When a (121) slab of ScBiS3 [Pnma] is calculated with r²SCAN, the surface energy σ is 0.6 J/m^2.
We ran r²SCAN on Ta3BC2 [P-3m1] and found that its computed band gap is 0.0 eV.
We ran GGA-PBEsol on Cu5Li2S5 [C2] and found that its net spin moment is 0.0 μB per atom.
When Sn5Pt4Sc [P-6m2] is calculated with GGA-PBEsol, the ΔEf is -0.7 eV per atom.